## Hf3ZrNb2N6 (P3m1), -3% biaxial strain in the (0001) plane
PET-MAD-S 1.6 (machine-learned potential) results
E_strained − E_unstrained: 18.29 meV atom⁻¹
mean in-plane stress σ_∥ (positive = tensile): -8.251 GPa

## Li₅AgCl₆ (#12), +1% equibiaxial strain in (010)
PET-OMAD-S+D3(BJ) (machine-learned potential) results
E_strained − E_unstrained: 0.787 meV atom⁻¹
mean in-plane stress σ_∥ (positive = tensile): 0.782 GPa

## Mo3WS8 (Imm2), +1% biaxial strain in the (010) plane
PET-OMAD-S+D3(BJ) (machine-learned potential) results
E_strained − E_unstrained: 3.050 meV atom⁻¹
mean in-plane stress σ_∥ (positive = tensile): 2.948 GPa

## Fe₂CoNiB₄ (#6), +3% equibiaxial strain in (010)
MACE-MPA-0 (machine-learned potential) results
E_strained − E_unstrained: 11.76 meV atom⁻¹
mean in-plane stress σ_∥ (positive = tensile): 7.863 GPa